Formula	Theory	Shortest interfacial Mo–N bond, adsorbate Mo to surface N [Å]	Shortest Mo_ads–Mo_surf distance [Å]	Shortest interfacial N–Mo bond, adsorbate N to surface Mo [Å]	d_max(Mo-N) within the adsorbate [Å]	d_max(C-N) within the adsorbate [Å]
Mo(HN(CH3)2)(N(CH3)2)2(NH) adsorbed on Mo/N-terminated β-Mo2N(001)	rev-vdW-DF2	2.03	2.58	2.14	2.37	1.48